formula, symmetry, case, method, result
cubic BSb, -, -, r²SCAN, a-axis length 5.257 angstrom
Rh2WTi, "P4/mmm, No. 123", "Mo_W defect, 12.5% Mo-doped", r²SCAN, a-axis length 2.801 angstrom; lattice parameter c 7.489 angstrom; average distance from the impurity site to the 12 nearest atoms 2.760 angstrom; change in cell volume per atom -0.148 %
TiSnS3Se, P3m1, -, PBE+D3(BJ), a-axis length 3.573 angstrom; lattice parameter c 11.46 angstrom
GeSiS4, I-4, "Ga substituting for Si, 1 in 5", PBE, a-axis length 5.682 angstrom; lattice parameter c 9.078 angstrom; average distance from the impurity site to the 4 nearest atoms 2.315 angstrom; change in cell volume per atom 0.336 %